Simulation summary

HfZr2NbO8 (space group Pmm2), +0.8% uniaxial strain along [001] / MACE-MPA-0 (machine-learned potential) / E_strained − E_unstrained 0.646 meV/atom / uniaxial stress (tension positive) 2.227 GPa
IrPtCo2Cu2 (space group P3m1), +1% uniaxial strain along [0001] / SevenNet-l3i5 (machine-learned potential) / E_strained − E_unstrained 1.033 meV/atom / uniaxial stress (tension positive) 2.585 GPa
face-centered cubic Pt, (111) plane strained biaxially by +2.4%, remaining dimensions unchanged / MEAM (force field) / E_strained − E_unstrained 30.49 meV/atom / mean in-plane normal stress in the tension-positive convention 12.53 GPa
Hg2SSe (space group P3m1, #156), biaxial ε_∥ = -0.75%, (0001) plane / Stillinger-Weber (force field) / E_strained − E_unstrained 0.934 meV/atom / mean in-plane normal stress in the tension-positive convention -0.752 GPa